HSE03 predicts that a (100)-oriented surface of CaAl2Te4 (P4/nbm, No. 125) (slab thickness = 12.0 Å) has an E_vac − E_VBM of 6.02 eV.
DFT-PBEsol gives a (001) film of BiAlO3 (about 10 Å thick (on the ordered crystal's own axes), with Y for the outermost Bi) an E_vac − E_VBM of 5.68 eV.
DFT-r2SCAN gives a (100)-oriented surface of CdAs2 (P21/c, No. 14) (slab thickness = 9.6 Å) an E_vac − E_VBM of 4.36 eV.
HSEsol gives a freestanding sheet of H3OBr (R3m, No. 160) (2-layer-thick film) (remark: doubtful) an E_vac − E_VBM of 8.49 eV.
DFT-r2SCAN gives a (100)-oriented surface of ordered Cd0.5Zn0.5O (Pna21, No. 33) (slab thickness = 14.7 Å) an E_vac − E_VBM of 5.64 eV.
DFT-PBEsol predicts that a (001)-oriented surface of ordered Rb0.5Li0.5Br (P4/nmm, No. 129) (slab thickness = 9.6 Å) has an E_vac − E_VBM of 5.80 eV.
SCAN+rVV10 gives a (100)-oriented surface of ordered Mg0.5Hg0.5Te (Pmn21, No. 31) (slab thickness = 4.6 Å) an E_vac − E_VBM of 5.60 eV.
vdW-DF2 predicts that a freestanding sheet of Li2PdBr6 (P-31m, No. 162) (3-layer-thick film) has an E_vac − E_VBM of 7.29 eV.
PBEsol+D3 gives a (010)-oriented surface of LiSrAs (Pnma, No. 62) (slab thickness = 4.5 Å) an E_vac − E_VBM of 2.65 eV.
SCAN+rVV10 predicts that a (100)-oriented surface of HgGeSe (P21/m, No. 11) (slab thickness = 11.8 Å) has an E_vac − E_VBM of 4.51 eV.
DFT-PBEsol gives a freestanding sheet of SbSeO an E_vac − E_VBM of 4.80 eV.
HISS gives a freestanding sheet of InGa3Se3S (remark: doubtful) an E_vac − E_VBM of 6.66 eV.
DFT-PBEsol predicts that the (11-20) surface of HgAsP (P3m1) (5.2 Å film) has an E_vac − E_VBM of 4.71 eV.
DFT-PBEsol predicts that a (010)-oriented surface of Pb6Se5Te (C2/m, No. 12) (slab thickness = 13.1 Å) has an E_vac − E_VBM of 4.67 eV.
HSE03+SOC predicts that the (010) surface of CsRbIn2O2 (Cm) (3.6 Å film) (remark: doubtful: the cells may differ in a second way, such as a distortion that only some of them made, so their differences needn't come from the stated change) has an E_vac − E_VBM of 3.36 eV.
HSE12 gives a (010)-oriented surface of Mg2Zn2S3Te (Cm, No. 8) (slab thickness = 6.0 Å) an E_vac − E_VBM of 6.50 eV.
rVV10 gives a freestanding sheet of HfZrTiS6 (Cm, No. 8) (1L) an E_vac − E_VBM of 6.37 eV.
DFT-r2SCAN predicts that a freestanding sheet of Y2OBr2 has an E_vac − E_VBM of 4.31 eV.
MGGAC gives a freestanding sheet of AgHS (Aem2, No. 39) (1L) an E_vac − E_VBM of 5.82 eV.
HSEsol gives a sheet of Si2Se (Cmcm) (2 layers) an E_vac − E_VBM of 5.10 eV.
LAK predicts that the (0001) surface of corundum-type In2O3 (R-3c) (4.9 Å film) has an E_vac − E_VBM of 5.69 eV. Measurements on In2O3 (Ia-3) find an ionisation energy of 8.15 eV.
mBEEF gives a (11-20)-oriented surface of CaCuAs (P-6m2, No. 187) (slab thickness = 10.2 Å) an E_vac − E_VBM of 3.76 eV.
DFT-PBEsol gives the (010) surface of RbTlO (C2/m) (11.0 Å film) an E_vac − E_VBM of 3.13 eV.
rVV10 gives a freestanding sheet of SnS (Cmc21, No. 36) (1L) an E_vac − E_VBM of 4.73 eV. As measured, SnS (Pnma) has an ionisation energy of 4.71 eV (single crystal, 300 K, XPS).
DFT-HSE06 gives a (10-10)-oriented surface of Na6OTe2 (P-3m1, No. 164) (slab thickness = 5.9 Å) an E_vac − E_VBM of 4.96 eV.
r2SCAN+rVV10 predicts that a (11-20)-oriented surface of LaNiSb (P63/mmc, No. 194) (slab thickness = 6.5 Å) has an E_vac − E_VBM of 3.68 eV.
DFT (LDA) predicts that a (110)-oriented surface of Cd2OSe (Cmc21, No. 36) (slab thickness = 10.8 Å) (remark: doubtful: the cells may differ in a second way, such as a distortion that only some of them made, so their differences needn't come from the stated change) has an E_vac − E_VBM of 5.65 eV.
DFT-HSE06 predicts that the (11-20) surface of LiBa2CuP2 (P-6m2) (10.7 Å film) has an E_vac − E_VBM of 3.34 eV.
r2SCAN+D3(BJ) gives a freestanding sheet of ordered PtS0.75Se1.25 (Cm, No. 8) (1L) (remark: doubtful) an E_vac − E_VBM of 5.84 eV.
DFT-HSE06 gives the (111) surface of CdO (Pm-3n) (7.2 Å film) an E_vac − E_VBM of 6.56 eV.
r2SCAN+rVV10 predicts that a (001)-oriented surface of PbVO3Cl (Pnma, No. 62) (slab thickness = 3.6 Å) has an E_vac − E_VBM of 7.51 eV.
DFT (LDA) predicts that a (010)-oriented surface of ZnTiO3 (P-1, No. 2) (slab thickness = 9.7 Å) has an E_vac − E_VBM of 7.29 eV.